Computed values

Within MACE-MPA-0 (machine-learned potential), tetragonal FeCu2Ga4 in I4/mmm, No. 139 (-1% equibiaxial strain in (100)) (remark: without LO-TO splitting) is found to have an ω_max(Γ) of 258 cm^-1. Within GGA-PBEsol, monoclinic Sn6S2Se3Te in C2/m, No. 12 is found to have an average Sn-site bond length (6 nearest neighbors) of 2.970 Å. cubic NaMgSb in F-43m, No. 216 was studied in MN15-L, where its theoretical min. direct gap equals 1.645 eV. orthorhombic CaZn2AlGa in F222, No. 22 was studied in DFT-LDA, where its N(E) within ~0.4 eV of E_F equals 0.335 states/eV per atom and its mixing energy relative to CaZn2Al2 and CaZn2Ga2 in the I4/mmm structure equals -4.381 meV/atom.